We ran HISS + transition-state theory with r2SCAN prefactors on oxygen vacancy (V_O) in amorphous indium gallium oxide with In:Ga = 2:1 (N = 180 atoms, sample 4) (remark: a learned potential made the glass; not checked against measurements; the highest saddle's energy is only estimated) and found that its E_a of defect diffusion in charge state +2, 100–400 °C is 1.43 eV and its log D_0 (base 10, D_0 in cm²/s) from the Arrhenius relation D = D_0 exp(-E_a/kT), q = +2, 100 to 400 °C is -2.4.

When H interstitial in amorphous Ga-Zn-O (Ga:Zn = 2:1) (N = 168 atoms, sample 7) is calculated with HSE06 (relaxed in HSE06) + transition-state theory with r2SCAN prefactors (remark: a learned potential made the glass; the activation energy is too high, to judge by measurements), the E_a of defect diffusion in charge state +1, 100–400 °C is 0.96 eV and the log D_0 (base 10, D_0 in cm²/s) from the Arrhenius relation D = D_0 exp(-E_a/kT), q = +1, 100 to 400 °C is -2.6.